| crystal | symmetry | theory | magnetic moment [μB/atom] |
|---|---|---|---|
| CaCl2 | Pbcn | r²SCAN | 0.00 |